Simulation summary

When H on O's site in a stack of amorphous HfO2 between TiN(001) electrodes (1.8 Å from the electrode's outer plane at interface 1, at a site bonded to 2 Hf + 1 Ti, 8.6×10¹³ per cm²) is calculated with LAK (remark: one site in one model; not checked against measurements), the defect formation energy at the electrode Fermi level, referenced to H2 and O2 molecules is 5.19 eV.
When Si on Ti's site in a stack of amorphous Al2O3 between TiN(001) electrodes with 5.2 more O per nm² (1.0 Å from the electrode's outer plane at interface 1, at a site bonded to 5 N + 1 O, 8.6×10¹³ per cm²) is calculated with GGA-PBEsol (remark: one site in one model; the defect moves or rebonds away from this site; not checked against measurements), the defect formation energy (DFE) at the electrode E_F for Si and Ti(hcp) reservoirs is 3.01 eV.